Calculations on the elementary step Rh(CH$_2$CHCHCH$_2$)* + O* → Rh(CH$_2$CHCHCH)* + OH* on Rh(111) with RPBE//rev-vdW-DF2 yield an activation barrier from the separately adsorbed reactants of 1.37 eV. Calculations on the reaction H2* + Cl* → HCl* + H* on Al/Ir-terminated IrAl(110) with harmonic transition-state theory on RPBE//rev-vdW-DF2 (remark: only an estimate, as no saddle converged) yield a log10 of the forward rate constant in s⁻¹ (200 °C, per site at unit coverages) of -5.1, a log10 of the forward rate constant in s⁻¹ (300 °C, per site at unit coverages) of -2.5, a log10 of the forward rate constant in s⁻¹ (400 °C, per site at unit coverages) of -0.7 and a log10 of the backward rate constant in s⁻¹ (300 °C, per site at unit coverages) of -0.6. Calculations on the jump of one solute Ag atom into a neighboring Ta vacancy in Ta (Im-3m) (2.86 Å jump with fractional vector 0.5, 0.5, 0.5) with RPBE (remark: not checked against measurements) yield an energy barrier of 0.81 eV. With harmonic transition-state theory on rev-vdW-DF2, we obtain for the reaction MoF5* → MoF4* + F* on Mo(110) precovered with 23.2 B per nm² (1.12 nm² cell) (remark: this method missed its lab check on clean surfaces' barriers; the saddle has no imaginary mode on a rigid slab) a log10 of the reaction probability per collision from the gas (300 °C) of 0.0. With harmonic transition-state theory on r²SCAN+rVV10//rev-vdW-DF2, we obtain for the reaction Mo(N(CH3)2)3N* → Mo(N(CH3)2)3* + N* on Mo/N-terminated β-Mo2N(001) (remark: the same calculation in rev-vdW-DF2 missed its lab check on barriers; no saddle, as the path falls straight to the products) a log10 of the forward rate constant in s⁻¹ (200 °C) of 2.8, a log10 of the forward rate constant in s⁻¹ (300 °C) of 4.5, a log10 of the forward rate constant in s⁻¹ (400 °C) of 5.7 and a log10 of the backward rate constant in s⁻¹ (300 °C, per site at unit coverages) of 4.7. Calculations on the reaction O(surface) + H2S(g) → S(surface) + H2O(g) on initially clean monoclinic HfO$_2$($\bar{1}$11) with 1.5 O atoms per nm² replaced by S (1.31 nm² supercell) with r²SCAN+rVV10 (remark: not checked against measurements) yield a mean reaction energy (from zero up to this coverage) of -0.40 eV and a mean reaction energy (from 0.8 per nm² up to this coverage) of -0.32 eV. Calculations on the surface step SiCl(ads) → Cl(ads) + Si(ads) on Mo$_3$Si(110) with Si termination with RPBE//rev-vdW-DF2 yield an activation barrier from the adsorbed reactant of 0.39 eV. With PBE0-D3(BJ)//ωB97X-D3(BJ), we obtain for the gas-phase dissociative ionization e⁻ + Ir(acac)2 → Ir(acac)⁺ + acac + 2 e⁻ (acac: acetylacetonato) (remark: not checked against measurements) a thermochemical threshold energy at 0 K of 11.81 eV. With PBE0-D3(BJ)/SMD//B3LYP-D4, we obtain for Si-Cl bond breaking in SiCl(OH)$_2$-Cl (etchant: HF, solvent: water) (3 additional explicit water molecules, 1 M etchant, direct pathway without an adduct, not the lowest path found) (remark: this method missed its lab check) a Gibbs energy barrier at 25 °C (largest rise from the reactants or any minimum reached first) of 54.5 kJ/mol. With HSE06 at r²SCAN's lattice, we obtain for Si on In's site next to interstitial H in bixbyite In2O3 (Ia-3) (charge +2, C1 symmetry, local vibrational mode: the highest of 7, mainly a stretch of O-H) (remark: rough, as the stretch pulls hard on its neighbours) a harmonic wavenumber of 3465 cm-1. Calculations on an isolated pair of neutral Hf and Re atoms (lowest electronic state found, spin-unrestricted) with scalar-relativistic r²SCAN yield a net number of unpaired spins (1.2 Å apart) of 1, a net number of unpaired spins (1.3 Å apart) of 1, a net number of unpaired spins (1.4 Å apart) of 1, a net number of unpaired spins (1.5 Å apart) of 1, a net number of unpaired spins (1.6 Å apart) of 1 and a net number of unpaired spins (1.8 Å apart) of 1. Calculations on Ge$_{B}$ in zinc-blende boron monophosphide (F$\bar{4}$3m, cubic) with DD-RSH-CAM (remark: this charge state isn't settled) yield a distance from the Ge atom to its nearest neighbour, P (charge 0) of 2.20 Å and a displacement of the Ge atom from the lattice site (charge 0) of 0.01 Å. Calculations on the C_Ru defect 0.7 Å below the Ru(10$\bar{1}$0) surface (off-site relaxation of C) with RPBE on rescaled rev-vdW-DF2 geometries (remark: the same calculation in rev-vdW-DF2 missed its lab check on pure metals) yield a substitution energy (C taken from gaseous CH4 minus 2 H2, Ru returned to solid Ru) of 3.10 eV and a segregation energy (from the like site 4.6 Å deep, negative if this site is favored) of -1.58 eV. With r²SCAN + defect scattering theory, we obtain for a chlorine atom occupying an aluminum lattice site in tetragonal ZrAl3 (I4/mmm) (Al site (4e) in the ZrAl3-type structure) (remark: not checked against measurements) a residual resistivity in the dilute limit (averaged over directions) of 23.2 μΩ cm per at.%, a residual resistivity in the dilute limit (along a) of 15.2 μΩ cm per at.% and a residual resistivity in the dilute limit (along c) of 39.2 μΩ cm per at.%. Calculations on the gas-phase dissociative ionization e⁻ + TeCl(NHMe) → TeCl⁺ + NHMe + 2 e⁻ with ωB97M-V//ωB97X-D3(BJ) (remark: not checked against measurements) yield a thermochemical threshold energy at 0 K of 11.03 eV. Calculations on an O atom (bonded to 2 Ga and 1 Zn; 3.87 Å from the defect) at an O vacancy (charge +2; the missing O was bonded to 1 Ga and 3 Zn; nearest metals Ga at 2.3 Å, Zn at 2.6 Å, Zn at 3.1 Å, Zn at 3.5 Å and Ga at 3.6 Å) in amorphous InGaZnO$_4$ with a low mass density of 5.53 g cm⁻³ with LAK on r²SCAN geometries (remark: such values missed their lab check; a learned potential made the glass) yield a quadrupole coupling C_Q of ¹⁷O of 5.36 MHz. Calculations on a (1 0 0)-oriented surface of Mo$_5$Si$_3$ (pentamolybdenum trisilicide) (I4/mcm, tetragonal) (outer planes as cut: Mo2/Si2/Mo2/Mo2 at depths of 0.0/0.9/1.4/1.9 Å, axes: 9.7 × 9.7 × 4.9 Å) with optB88-vdW//rev-vdW-DF2 (remark: not checked against measurements) yield a surface energy (at mid-range chemical potentials) of 3.0 J/m². With optB88-vdW//rev-vdW-DF2, we obtain for SiH2CH2CHCH2 adsorbed on Si-terminated IrSi(011) (axes b < a < c) (remark: the same calculation in rev-vdW-DF2 missed its lab check) a formation energy (against CH4(g), SiH4(g) and H2(g)) of 0.85 eV. With r²SCAN ΔSCF on r²SCAN+rVV10 geometries, we obtain for a C atom (bonded to 2 C and N) of intact adsorbed aniline on clean C54-TiSi$_2$(001) (0.64 nm⁻² coverage) (remark: not checked against measurements; the thin slab distorts; the surface is metastable, as it has a lower form; a bond of the surface opens) a core-level C 1s binding-energy shift (relative to C bonded to N and 2 C in gaseous aniline, after adding the adsorbate-free surface's work function) of -1.58 eV, an initial-state part of the C 1s shift (relative to C bonded to N and 2 C in gaseous aniline, after adding the adsorbate-free surface's work function) of 1.20 eV and a final-state (screening) part of the C 1s shift (relative to C bonded to N and 2 C in gaseous aniline, after adding the adsorbate-free surface's work function) of -2.78 eV. With transition-state theory on r²SCAN+rVV10, we obtain for the reaction Hf(NMe2)4 → HfC8H24N4(H2)* (in which the surface's O-H bond parts, with what it took from the surface in brackets; Hf(NMe2)4 = tetrakis(dimethylamido)hafnium) at a full inhibitor layer of trimethoxy(propyl)silane (bound by Si(nPr)(OMe)3 + H* → SiC5H13O2* + CH4O; 1.6 per nm²), less one molecule per cell, on amorphous Ta2O5 with 4.7 OH per nm² (1.27 nm² cell, gas at 10 Pa) (remark: not checked against measurements; one patch of a glass that a learned potential made; the product can fall back, so it assumes a further step that takes 1 s; the slab has a lower form; with estimated vibrations) a log10 of the net rate per site in s⁻¹, ignoring competing reactions (150 °C) of 0.2, a log10 of the net rate per site in s⁻¹, ignoring competing reactions (250 °C) of -3.6 and a log10 of the net rate per site in s⁻¹, ignoring competing reactions (350 °C) of -6.2. Calculations on monolayer PtS$_2$ on monolayer H-MoTe$_2$ in antiparallel AbA AcB stacking (stacking notation starts at the bottom, capitals mark anions, common in-plane lattice imposed on the layers) with r²SCAN+rVV10 (remark: not checked against measurements) yield an energy relative to AbA BaC stacking of 89.32 meV per unit cell, an interlayer spacing between the facing atomic planes of 3.953 Å and an electrostatic potential step (vacuum above minus below) of -115.0 mV. With r²SCAN, we obtain for Mg-doped m-Hf$_{0.5}$Zr$_{0.5}$O$_2$ (P21/c), 3.12 cat% Mg, with 1.56% compensating O vacancies (ε$_{xx}$ = ε$_{yy}$ = 0% referred to the polar phase's (111) plane, this phase's own lowest-energy orientation, one SQS realization, Zr$_{16}$Hf$_{15}$MgO$_{63}$) (remark: not checked against measurements; the monoclinic phase is strongly distorted) a mean static permittivity (at fixed strain) of 26.7, a static permittivity normal to the film (at fixed strain, with its long axis at about 55° to the film's normal, its twofold axis at about 55° to the film's normal and the normal within its acute angle) of 22.0, a mean optical permittivity of 4.63, a lowest principal static permittivity (at fixed strain) of 16.6, a middle principal static permittivity (at fixed strain) of 23.9 and a highest principal static permittivity (at fixed strain) of 39.7. With harmonic transition-state theory on rev-vdW-DF2, we obtain for the reaction Ni(tmeda)Cl2* → Ni(CH3N(CH2)CH2CH2N(CH3)CH3)Cl2* + H* on Al/Ni-terminated NiAl(110) precovered with 12.2 Al per nm² (1.64 nm² cell, tmeda: tetramethylethylenediamine) (remark: this method missed its lab check on clean surfaces' barriers; an adsorbed state may be short-lived; it may split as it lands; only an estimate, as no saddle converged; may be too fast, as any rise to the separated fragments isn't counted) a log10 of the forward rate constant in s⁻¹ (200 °C) of 5.1, a log10 of the forward rate constant in s⁻¹ (300 °C) of 6.2 and a log10 of the forward rate constant in s⁻¹ (400 °C) of 7.0. With HSE06 ΔSCF on r²SCAN+rVV10 geometries, we obtain for a C atom (in C2HF3O2; bonded to 2 O and C, and to Si of the surface) of reacted CF3COOH (inserted into a surface Si-Si bond) on (2×1)-reconstructed Si(100) surface with each dimer atom capped by one Cl (0.85 nm⁻² coverage) (remark: not checked against measurements; other products may be lower) a core-level C 1s binding-energy shift (relative to C bonded to 2 O and C in gaseous CF3COOH) of -3.39 eV.